Calculated properties

La₁₂ZnAl₃ (P4/mmm) | r2SCAN | ΔHf: -0.2 eV/atom
ZrTiMnIr (F-43m) | r2SCAN | ΔHf: -0.5 eV/atom
MnO(SO₄) (C2/c) | r2SCAN+U | elastic stiffness C46: 0.4 GPa
ScZrZnGa (F-43m) | r2SCAN | ε″ (interband, 3 eV): 14 | ε″ (interband, 5 eV): 6.0
HfZrIrPd (F-43m) | r2SCAN | CIE 1976 lightness: 74 | redness (a*): 9 | CIELAB b*: 26 | C*ab: 27
Sc₅TiIn₂ (Amm2) | r2SCAN | magnetisation μ0M: 0.30 T | spin polarisation at the Fermi level: 46 %
Na₂In₂(HPO₄)₄·H₂O (P-1) | r2SCAN | electron effective mass m*: 0.51 m_0
Ti₄NbRu (C2/m) | r2SCAN | dNN(Ti–Ru): 2.56 Å | dNN(Ti–Nb): 2.79 Å
Mg₃Zn₇Ga₂ (R-3m) | r2SCAN | density of states at the Fermi level: 0.28 per eV per atom
Ti₂ZnIn (I4/mmm) | r2SCAN | Re(ε) at 633 nm: 2.3 | imaginary permittivity ε″ at 633 nm: 19
VPt₉Ga₂ (P4/mmm) | r2SCAN | ΔHf: -0.5 eV/atom
CrTi₃Sn₂(PO₄)₆ (R3) | HSE06 | magnitude of the largest Cr magnetic moment within atomic spheres: 2.42 Bohr magnetons | magnitude of the largest Ti magnetic moment within atomic spheres: 0.72 Bohr magnetons
BaLaCuSi₃ (Fmmm) | r2SCAN | unscreened free-electron (Drude) plasma energy: 2.31 eV | smallest eigenvalue of the unscreened plasma frequency tensor: 1.79 eV | ħω of the lowest plasmon: 12.34 eV | solar-weighted absorptance of an optically thick sample: 56 % | visible transmittance T_vis at a film thickness of 10 nm: 31 % | energy width ΔE of the hyperbolic window: 0.00 eV
C15H17N5O2 (P-1) | HSE06 | calculated band gap: 4.6 eV
La5RhSn2 (Pbam), 119Sn Mössbauer spectrum | r2SCAN | Sn IS vs. CaSnO₃ or SnO₂: 1.86 mm/s | electric quadrupole splitting at the tin nucleus: -0.41 mm/s | principal component of the electric field gradient at the tin site: 4.89 ×10²¹ V/m² | Sn-site field-gradient asymmetry parameter: 0.32
RbK₂CeBr₆ (P2₁/c) | r2SCAN+U | magnetic moment on the cerium atom: 1.01 Bohr magnetons
CaAgAl4 (C2/m) | r2SCAN | optical reflectivity R at 450 nm: 69 % | optical reflectivity R at 550 nm: 68 % | optical reflectivity R at 633 nm: 69 % | optical reflectivity R at 650 nm: 68 %
SrCoNpO5 (C2/c) | r2SCAN+U shifted to the HSE06 gap | refractive index (589 nm, 13° from c): 2.10 | refractive index along the b axis at 589 nm: 2.20 | n (λ = 589 nm, E at 37° to a): 2.22
Zr₂MnPd (P4/mmm) | r2SCAN with spin–orbit coupling | total spin magnetisation (μ₀M_spin): 0.28 T
ZrTiSbP (P6₃mc) | r2SCAN | elastic shear modulus: 74.7 GPa | Young's modulus: 186 GPa | ν: 0.24 | mass density: 6.17 g/cm³ | bulk modulus: 120 GPa | Ranganathan–Ostoja-Starzewski anisotropy index: 0.63
Ba₂NiPdN (P4/mmm) | r2SCAN | average Bader volume of Ba: 25.5 Å3 | average Bader volume of Ni: 18.2 Å3 | average Bader volume of Pd: 31.8 Å3 | average Bader volume of N: 13.9 Å3
Hf₂WIn (P4/mmm) | r2SCAN | Re(ε) at 633 nm: 13 | imaginary permittivity ε″ at 633 nm: 19
Ca8Rh2Au3 (Cmmm) | r2SCAN | bare plasma frequency ωpl: 2.73 eV | root mean square (RMS) electron velocity on the Fermi surface: 4.65 ×10⁵ m/s | ρ·λ: 31.4 ×10⁻¹⁶ Ω m² | ωp,min: 2.34 eV | max. plasma freq.: 2.96 eV | electrical resistivity times electron mean free path (ρ·λ) for transport along the best axis: 25.9 ×10⁻¹⁶ Ω m²
SrAuSn₄ (Cmcm) | r2SCAN | σ_abs/V for a small spherical nanoparticle in water at λ = 400–700 nm: 13 μm²/μm³ | σ_abs/V for a small spherical nanoparticle in water at λ = 700–1350 nm: 3.4 μm²/μm³